Simulation summary

At the DD-PBE0 on HSE06 geometries level, Hf-site Ti complexed with O-site C in baddeleyite-type HfO2 (charge -1, spin 1/2, on the O site with 4 Hf at a mean 2.20 Å, about C1 symmetry, nucleus: O with 3 Hf at 2.11 to 2.18 Å and 1 Ti at 2.31 Å, 2.55 Å from the atom with the most spin) (remark: this charge is never the stable one) shows an isotropic ¹⁷O hyperfine constant A_iso of -27.6 MHz, an anisotropic part b of the ¹⁷O hyperfine interaction (A∥ = a_iso + 2b) of -10.3 MHz, an electric quadrupole interaction constant eQV_zz/h of O-17 of -1.23 MHz and a N↑ − N↓ in the atom's Voronoi cell of 0.064 electrons.
According to r2SCAN on HSE06 geometries, Zr-site Ag in m-ZrO2 (charge -2, spin 1/2, about C1 symmetry, nucleus: O with 2 Zr at 1.99 to 2.08 Å and 1 Ag at 2.07 Å, 2.07 Å from the atom with the most spin) (remark: in a test radical the isotropic part was over 25% off the all-electron value) has an isotropic ¹⁷O hyperfine constant A_iso of -62.7 MHz and an anisotropic part b of the ¹⁷O hyperfine interaction (A∥ = a_iso + 2b) of -22.3 MHz.
At the DD-PBE0 on HSE06 geometries level, Al-site Pt in α-Al2O3 (charge 0, spin 1/2, about C1 symmetry, nucleus: O with 3 Al at 1.84 to 1.99 Å and 1 Pt at 2.00 Å, 2.0 Å from the atom with the most spin, mean of 2 alike) shows an isotropic ¹⁷O hyperfine constant A_iso of -10.6 MHz, an anisotropic part b of the ¹⁷O hyperfine interaction (A∥ = a_iso + 2b) of -3.01 MHz, an electric quadrupole interaction constant eQV_zz/h of O-17 of -5.01 MHz and a N↑ − N↓ in the atom's Voronoi cell of 0.013 electrons.